First-principles data

* Ba3Ru2O10 in Cm: DFT (r2SCAN) volume 18.2 Å³ per atom
* PbRh2O4 in P21/m: DFT (r2SCAN) density 8.28 g/cm³, energy above competing phases 56 meV/atom, cohesive energy 4.55 eV/atom
* FeCo2Ni3Pt3 in C2: DFT (r2SCAN) density 13.77 g/cm³, cohesive energy 5.16 eV/atom, states at Fermi level 0.719 per eV per atom
* kyanite-type Al2GeO5 in P-1: r2SCAN for the defects, against the other code's G0W0 band edges p-type doping limit above G0W0's valence-band top 2.83 eV, n-type doping limit below G0W0's conduction-band bottom 2.30 eV
* VMo3O11F in P1: r2SCAN+U with the gap of HSE06, with independent particles film's extinction coefficient k at 248 nm 1.51, film's refractive index n at 248 nm 3.01
* Cd2GeTe4 in I-4: r2SCAN+rVV10 shear modulus 16 GPa, Young's modulus 41 GPa
* BiScS3 in R3m: vdW-DF-cx magnetic moment 0.00 μB per atom
* SrLa2Si2S2 in R-3m, spin-orbit: if heavy: phonons alone in r2SCAN, at 300 K phonon-limited resistivity at 300 K in r2SCAN, with any correction for spin-orbit coupling 34.31 μΩ cm, mean free path of electrons at 300 K in r2SCAN, with any correction for spin-orbit coupling 8.8 nm
* CsKS in F-43m: r2SCAN+rVV10, without spin-orbit coupling, averaged at 300 K mean hole mass 2.03 mₑ
* Be4SeO7 in F-43m: G0W0 from r2SCAN (with r2SCAN's spin-orbit coupling added) calculated least direct gap by G0W0 with spin-orbit coupling 3.05 eV, calculated excess of the least direct gap over the band gap by G0W0 with spin-orbit coupling 0.00 eV
* Be2PH in P21/c: TASK calculated excess of the least direct gap over the band gap in TASK 0.17 eV
* BeSiP2(101) slab in I-42d: r2SCAN+rVV10 surface energy 1.44 J/m²
* Na4Pd2O(001) slab in P4/nmm: DFT (r2SCAN) work function 2.28 eV
* Ba6CoSc2Ta3O18 in P-6m2: the Bethe-Salpeter equation (on r2SCAN's bands) binding energy of the lowest singlet exciton by the Bethe-Salpeter equation 1.772 eV, height of the lowest singlet exciton above the lowest triplet 586.8 meV, separation of the lowest singlet from the first that isn't dark 1204 meV
* Ta7MnFe8Sb8 in F-43m: DFT (r2SCAN) largest atomic moment 3.63 μB, magnetisation 0.00 T, lead of parallel spins over the best other order -2.5 meV per magnetic atom
* KTlRe2O8 in P-1: hybrid DFT (HSE06) calculated least direct gap 4.22 eV